HSE06 hybrid DFT run on Al2Ga2In2SbAs5 in P1, triclinic finished: volume per atom = 26 Å³ per atom
DFT (PBEsol) run on InAg2 in Cmcm, orthorhombic finished: average DOS within approximately ±0.2 eV of the Fermi level = 0.271 states/eV per atom, direction-averaged ω_p = 7.870 eV, orientation-averaged ρλ product = 10.10 10⁻¹⁶ Ω m²
DFT (PBEsol) run on CrYF6 in R-3, rhombohedral (remark: without LO-TO splitting) finished: highest-frequency Γ mode without LO–TO splitting = 641 1/cm
r2SCAN meta-GGA run on GaLuCaSi in Amm2, orthorhombic, with the lattice vectors of CaLaGaSi finished: resistivity ρ at 300 K = 93 micro-ohm cm